{"compound": "Ba2Ni2Ir", "space_group": "R-3m", "method": "r2SCAN+rVV10", "crystallographic density D_x [g/cm3]": 6.73}